First-principles data

monoclinic HfO2 [P21/c], N_i defect, charge 0, spin 1/2, about C1 symmetry, nucleus: O with 3 Hf at 2.04 to 2.16 Å, 2.5 Å from the atom with the most spin | r²SCAN on HSE06 geometries | C_Q(¹⁷O) 0.72 MHz | atomic spin population (Voronoi partitioning) 0.056 electrons